amorphous In3GaZn2O8 capped with amorphous HfO2, In atom (bonded to 5 O at 2.04 to 2.34 Å; 2.2 Å from the defect's centre; 3.1 Å into the amorphous In3GaZn2O8 from the interface) at an O vacancy (charge +2; 4.0 Å into the amorphous In3GaZn2O8 from the interface) in a stack | r²SCAN ΔSCF on HSE06 geometries (remark: atoms' shifts narrowly missed their lab check; one small model of the interface; atoms move off their sites; the defect has rebonded away from its first site) | XPS binding-energy shift of In 3d from the same atom's defect-free value 0.48 eV
a-In-Zn-O (cation ratio In:Zn = 1:1), In atom (with a share of the trapped electrons; neighbours O at 2.18, 2.21, 2.24 and 2.34 Å; nearest metal Zn at 2.72 Å; 3.32 Å from the defect) at interstitial H (charge -1; as a hydroxyl; nearest metals Zn at 2.5 Å, Zn at 2.6 Å, Zn at 2.7 Å, In at 2.9 Å and Zn at 3.2 Å) | HSE06 ΔSCF on r²SCAN geometries (remark: not checked against measurements; a learned potential made the glass; it may ionize in a larger cell; metals trap two of the electrons, and in HSE06 such forms are almost never as stable as charge +1; without the cell's charged background, about 0.2 eV higher per unit of positive charge) | indium 3d core-level binding energy minus its mean value in the film without defects -0.62 eV